DFT results

## AlN [P63mc, No. 186], ordered alloy with beryllium at a site fraction x = 1/8 on the aluminum sublattice, wurtzite-type, modeled with an uncharged Al7BeN8 cell in space group P3m1
DFT-r2SCAN results
mean lattice constant a (of the host's cell): 3.089 Å
mean lattice constant c (of the host's cell): 4.900 Å
volume change per Be atom (from the pure host): -4.2 Å³

## the gas-phase dissociative ionization e⁻ + InBr3(CO) → InBr3⁺ + CO + 2 e⁻
r2SCAN-D4//ωB97X-D3(BJ) results
remark: not checked against measurements
thermochemical threshold energy at 0 K: 10.33 eV